| compound | space group | system | method | remark | specific surface energy [J m⁻²] |
|---|---|---|---|---|---|
| CoNiAl2(100) surface | Pmma, orthorhombic | 4.0 Å film | DFT-PBEsol | - | 2.11 |
| zinc blende gallium mononitride(110) surface | F-43m, cubic | 8.0 Å film | DFT-PBE | doubtful: it includes the strain energy of another functional's geometry | 1.75 |